monoclinic BaCdH2O2F2 [Pm]
functional: PBEsol
static dielectric constant: 12.6

trigonal HgMg2S2Te [P3m1]
functional: PBEsol
volume: 26.5 Å³/atom